{"compound": "ZnSiN2", "space_group": "I-42d", "method": "rSCAN", "electron effective mass [m0]": 0.35}
{"compound": "orthorhombic ordered MoAs0.5P0.5", "space_group": "Pmc2_1, #26", "method": "r²SCAN+SOC", "calculated electronic band gap [eV]": 0.00}
{"compound": "triclinic AgInMnS3", "space_group": "P1, #1", "method": "Hartree-Fock", "maximum atom-resolved spin moment [μB]": 4.774}
{"compound": "tetragonal Ni2PdTl", "space_group": "P4/mmm, #123", "method": "r²SCAN+rVV10", "net magnetization [μ_B/atom]": 0.22}